Calculations on Sr₃Ga₂Cu₂O₅Se₂ (I4/mmm, tetragonal) (uniaxial strain ∥ [100]: +1%) with HSE06 yield a calculated smallest direct gap of 1.029 eV.
With HSE06, we obtain for Ruddlesden-Popper Ba₄Zr₃S₁₀ (I4/mmm, tetragonal) (uniaxial strain ∥ [110]: -3%) a calculated smallest direct gap of 1.390 eV, an energy relative to the unstrained cell of 6.764 meV/atom and a uniaxial stress, positive in tension of -2.768 GPa.
With r2SCAN+D3(BJ), we obtain for C₁₀H₅FN₂ (P-1, triclinic) a calculated smallest direct gap of 2.499 eV.
With PBEsol, we obtain for Ca₂PtNiO₆ (R-3, rhombohedral) a calculated smallest direct gap of 0.360 eV.
Calculations on Au₂B₂S₂TeSe (C2, monoclinic) with DD-RSH-CAM+SOC yield a calculated smallest direct gap of 1.270 eV.
Calculations on CIN (Pmmn, orthorhombic) (under 1.5 GPa) with DD-r2SCANH yield a calculated smallest direct gap of 6.337 eV.
Calculations on Ca₅S₄Se (C2/m, monoclinic) with evGW0@r2SCAN yield a calculated smallest direct gap of 4.919 eV.
With GW (G0W0 from PBEsol), we obtain for Bi12ZrO20 (I23) a calculated smallest direct gap of 3.590 eV.